Calculated properties

Within PBE, FePtPd (P3m1, no. 156) (remark: not the ground state) is found to have a crystal density of 13.60 g cm⁻³, a mean nearest-neighbour distance of 2.641 Å, a length of lattice vector a of 2.753 Å, a c of 6.645 Å and an average nearest-neighbor distance at the 12-coordinate Pd site of 2.760 Å.

Within PBE+D3(BJ), W2MoTaS8 (P3m1, no. 156) is found to have a crystal density of 7.049 g cm⁻³, a mean nearest-neighbour distance of 2.420 Å, a length of lattice vector a of 3.190 Å, a c of 24.09 Å and an average nearest-neighbor distance at the 6-coordinate Ta site of 2.444 Å.

Within PBEsol, hafnium silicate (P2, no. 3) is found to have a crystal density of 4.495 g cm⁻³, a mean nearest-neighbour distance of 1.718 Å, a length of lattice vector a of 5.593 Å, a b of 5.796 Å, a c of 9.386 Å and a conventional unit cell angle β of 99.71 degrees. As measured, HfSiO4 (tetragonal, I41/amd) has a density of 7 g/cm³ (298 K).

2H-molybdenum diselenide (P63/mmc, no. 194) was studied in rev-vdW-DF2, where its crystal density equals 6.863 g cm⁻³, its mean nearest-neighbour distance equals 2.533 Å, its length of lattice vector a equals 3.299 Å, its c equals 13.04 Å and its average nearest-neighbor distance at the 3-coordinate Se site equals 2.533 Å. In experiments on it, the density is 6.9806 g/cm³ (hexagonal, single crystal) and a = 3.289, c = 12.92 Å (2H, powder X-ray diffraction).

Within PBE, NiPdSi2 (P21/m, no. 11) is found to have a crystal density of 6.711 g cm⁻³, a mean nearest-neighbour distance of 2.352 Å, a length of lattice vector a of 5.419 Å, a b of 3.403 Å, a c of 5.939 Å and a conventional unit cell angle β of 90.47 degrees.

MgNb2O5 (Cmcm, no. 63) was studied in PBEsol, where its crystal density equals 4.900 g cm⁻³, its mean nearest-neighbour distance equals 1.959 Å, its length of lattice vector a equals 3.710 Å, its b equals 10.84 Å, its c equals 9.777 Å and its average nearest-neighbor distance at the 6-coordinate Nb site equals 2.112 Å.

indium monosulfide (R3m, no. 160) was studied in PBE+D3(BJ), where its crystal density equals 4.699 g cm⁻³, its mean nearest-neighbour distance equals 2.528 Å, its length of lattice vector a equals 3.871 Å, its c equals 24.00 Å and its average nearest-neighbor distance at the 3-coordinate S site equals 2.528 Å. Experiment gives InS (Pnnm) a density of 5.18 g/cm³.

Zr2NbC3 (Immm, no. 71) was studied in PBE, where its crystal density equals 6.954 g cm⁻³, its mean nearest-neighbour distance equals 2.295 Å, its length of lattice vector a equals 3.271 Å, its b equals 4.627 Å, its c equals 9.825 Å and its average nearest-neighbor distance at the 6-coordinate Zr site equals 2.328 Å.